Simulation summary

[DD-RSH-CAM] monoclinic zirconium oxide, Al_Zr center: acceptor ionization energy (0/−1) = 1.82 eV, (0/−1) defect level below the bottom of the conduction band = 4.35 eV
[DFT-r2SCAN] Fe7Co (C2/m), (010) surface, ending in Fe7Co over Fe7Co: magnetic moment within the atomic spheres of the uppermost Fe atoms = 2.97 μ_B, magnetic moment within the atomic spheres of the uppermost Co atoms = 1.94 μ_B
[DFT-r2SCAN] HfLa6O12 (R-3), V_Hf^× center, Hf-rich: unrelaxed formation energy E_f = 18.31 eV
[DFT-r2SCAN] Ti13S24 (P-1), (001) facet, terminated by S (out of 4 S) over half a layer of Ti, 3 S (out of 4 S), 2 Ti, 4 S, 2 Ti, 4 S and 3 Ti: γ_surf = 0.50 J/m²